DFT results

gas-phase ligand-exchange TS for TiF4 + Si2H6 → TiHF3 + SiH3SiH2F, on the singlet potential energy surface by ωB97X-D3(BJ) -> d(Ti–F) of the breaking bond 1.99 angstrom, Mayer bond order of the scissile titanium–fluorine bond 0.41, d(Si–H) of the breaking bond 1.70 angstrom, Mayer bond order of the scissile silicon–hydrogen bond 0.44, length of the forming Ti–H bond 1.78 angstrom, Ti–H Mayer bond order (forming bond) 0.52
Mo((CH3)3CNH)(NH) adsorbed on Mo/N-terminated β-Mo2N(001) by rev-vdW-DF2 (remark: this method missed its lab check) -> formation energy relative to Mo(s), CH4(g), NH3(g) and H2(g) 1.30 eV
a free-standing (110) film of 8 cation layers cut from tetragonal (P42/nmc) HfO2, indexed on a 3.6 × 3.6 × 5.2 Å cell, with 2 × (O replaced by 2 F) on each face per 26 Å² cell by PBEsol on r2SCAN+rVV10 geometries (remark: not checked against measurements; it may have no barrier to the lower form; only metastable) -> surface energy (mean of both faces, relative to the crystal and free HF and H2O at 0 K) -1.4 J m⁻², formation energy relative to bulk monoclinic P21/c and gas-phase HF and H2O at 0 K -143.4 meV per cation, ΔE_rxn per O exchanged for 2 F (clean-slab reference, HF consumed, H2O formed, negative if favored) -2.573 eV, size of the vacuum-level shift from one face to the other 0.03 eV
bare W(110), reaction MoCl5 → MoCl5* (between the inhibitors) at a full inhibitor layer of C6H6 (bound by C6H6 → C6H5* + ½ H2; 2.7 per nm²), 1.48 nm² cell by r2SCAN+rVV10 (remark: not checked against measurements; the adsorbed precursor is ionized, so this holds only at about one per cell; the inhibitors move aside, over an unknown barrier; the top may be a constrained point on the way into the layer) -> energy barrier with respect to the adsorbed state 0.97 eV